Simulation summary

Compound & Space group & Case & Functional & Remark & Result \\
\hline
L12 Fe₃Pt & - & - & WC & doubtful & mean carrier speed at the Fermi energy 2.958 10⁵ m/s \\
AuTlAsCl & P3m1 & at 2 GPa & optB88-vdW & doubtful & mean carrier speed at the Fermi energy 3.149 10⁵ m/s \\
ZrN & P6₃/mmc & - & MS2 & doubtful & mean carrier speed at the Fermi energy 4.713 10⁵ m/s \\
AuAg3 & Cmmm & +3% uniaxial strain along [001] & DFT-PBE & doubtful & mean carrier speed at the Fermi energy 11.37 10⁵ m/s; strain energy 4.531 meV per atom \\